Calculated properties

a mean-field microkinetic model on RPBE//rev-vdW-DF2 (worse than guessing on published processes) predicts that thermal ALD of Rh on Rh(111) from Rh(acac)(CO)2, then O3 (doses: 10 Pa for 2 s then 100 Pa for 10 s, with 5 s purges, acac: acetylacetonate) (remark: this model missed its lab check; the model has no sink for the precursor's carbon, so any that stays limits growth; self-limited growth) has a net growth per cycle (GPC) of Rh at 200 °C of 1.7 atoms/nm², a net growth per cycle (GPC) of Rh at 300 °C of 1.6 atoms/nm² and a net growth per cycle (GPC) of Rh at 400 °C of 2.1 atoms/nm².